[r2SCAN] GaN (space group P63mc), cleavage through a sheet of interstitial H in the (10-10) plane, wurtzite structure, 12.09 H per nm² or 2 per primitive cell of the plane, neutral cell, cut between atomic planes 1.84 Å apart, with Ga and N outermost on both sides, with H on the relaxed surface after cleaving: lower of the 2 distinct H Bader charges = -0.39 e, higher of the 2 distinct H Bader charges = 0.41 e, nearest H–N separation = 1.02 angstrom, H height above the topmost host atom (lower of 2 distinct values) = 0.82 angstrom, H height above the topmost host atom (higher of 2 distinct values) = 1.49 angstrom, nearest H–Ga separation = 1.558 angstrom
[r2SCAN] hydrogen-occupied oxygen vacancy (one H) in a-In-Hf-Zn-O, metal atomic ratio In:Hf:Zn = 3:1:2, charge state 0, H bonded to two In atoms (1.81 and 2.08 Å), closest O 2.65 Å away from H (remark: a learned potential made the glass): q_Bader(H) = -0.42 e